[r²SCAN+rVV10] trigonal TiSnSi2Se6 in #163: crystal density = 4.67 g/cm3, formation energy with respect to competing phases = 35 meV atom⁻¹, cohesive energy = 4.09 eV per atom
[rev-vdW-DF2] molybdite (MoO3): crystal density = 4.64 g/cm3, formation energy with respect to competing phases = 26 meV atom⁻¹; vs observed: density 4.7 g/cm³ (given as relative density)
[r²SCAN+rVV10] Mg5Zn2Se7 in P3m1: crystal density = 4.49 g/cm3, formation energy with respect to competing phases = 65 meV atom⁻¹, cohesive energy = 3.46 eV per atom
[r²SCAN] hexagonal SbN in #186: crystal density = 5.17 g/cm3, formation energy with respect to competing phases = 679 meV atom⁻¹, cohesive energy = 3.00 eV per atom